Simulation summary

formula  symmetry  system  functional  strain energy [meV per atom]  ⟨σ∥⟩ (tension positive) [GPa]
Na2CaOF2  P4/mmm  +0.5% biaxial strain in the (001) plane  PBEsol  0.092  0.509
MnFeCo3Ni3  R-3m  +1.5% biaxial strain in the (0001) plane  MEAM (force field)  5.031  4.625
La3Ag3Si2Ge  P-6  -0.5% biaxial strain in the (0001) plane  PBEsol  0.470  -0.552
ordered CuIn0.5Al0.5O2  C2/m  +1% biaxial strain in the (001) plane, other dimensions held  PBEsol  2.973  3.953